Simulation summary

BiFe3O6 (C2/c) by r2SCAN+U+rVV10 => ΔH_f -1.58 eV/atom
tetragonal Pd8Si (I4/mmm) by r²SCAN => ΔH_f -0.19 eV/atom
cubic boron trioxide (I213) by r2SCAN+rVV10 => ΔH_f -2.49 eV/atom; vs experiment: B2O3 (hexagonal, P3121): formation enthalpy = -1272.8 kJ/mol, or -2.6383 eV/atom (298 K)
triclinic Cu2PtRuO5 (P1) by r²SCAN => ΔH_f -0.70 eV/atom